Simulation summary

Within r²SCAN+rVV10, Nb₄Cu₄BiLiCs₁₀Te₂₀ (space group C2) is found to have an E_f of -0.8 eV atom⁻¹.
Within r²SCAN+rVV10, Mg4CdS5 (space group P63/mmc) is found to have a bulk elastic modulus of 82 GPa.
Pa₃Y₃Ge₂Si₉ (space group Imm2) was studied in r2SCAN, where its magnetization M equals 0.0 μ_B/atom.
Al₈Mg₄CsP₃Te₁₂ (space group I-4) was studied in r2SCAN, where its calculated band gap Eg equals 2.1 eV.
Interstitial H in MgCr2O4 (space group Fd-3m) was studied in r²SCAN+U, where its binding energy for single-H insertion equals -2.26 eV, its lattice volume expansion due to a single hydrogen interstitial equals 6.4 Å3 and its change in total magnetization of the cell upon insertion of one H atom equals 1 μB.
TaLi₂RbSi₄O₁₂ (space group C2) was studied in r2SCAN, where its magnetization M equals 0.0 μ_B/atom.
Pb₃Zr₄Hf₂C₄ (space group P-6m2) was studied in r2SCAN, where its volumetric mass density equals 10.04 g/cc, its E_coh per atom equals 6.52 eV atom⁻¹ and its total DOS at the Fermi energy equals 0.243 per eV per atom.
Within r2SCAN, TaBaO₃ (100) (space group Pm-3m) is found to have a surface energy per unit area of 1.3 J/m^2.
InSc₃O₆ (space group R3) was studied in r2SCAN, where its volumetric mass density equals 4.80 g/cc, its energy relative to the most stable decomposition products equals 44 meV per atom and its E_coh per atom equals 6.46 eV atom⁻¹.
Within HSE06, In2VO4(AsO4) (space group Pmmn) is found to have a calculated minimum direct energy gap of 4.06 eV.
Ca2AgSb (space group Fm-3m) was studied in r²SCAN+rVV10, where its E_f equals -0.8 eV atom⁻¹.
MnMg₂N₂ (space group Immm) was studied in r²SCAN+rVV10, where its atomic volume equals 11 Å³/atom.
Hg₇Ti₁₀N₆ (space group P6₃/mmc) was studied in r2SCAN, where its volumetric mass density equals 9.94 g/cc, its energy relative to the most stable decomposition products equals 21 meV per atom, its E_coh per atom equals 4.54 eV atom⁻¹ and its total DOS at the Fermi energy equals 0.39 per eV per atom.
Within r2SCAN, Zr5Pb2B8 (space group P-3m1) is found to have a magnetization M of 0.0 μ_B/atom.
Na4Mo3As3H (space group P21/m) (no spin) was studied in r²SCAN+rVV10, where its total DOS at the Fermi energy equals 0.30 per eV per atom.
Within r2SCAN, Sc₂Ca₉O₁₂ (01-11) (space group P-3m1) is found to have a surface energy per unit area of 0.8 J/m^2.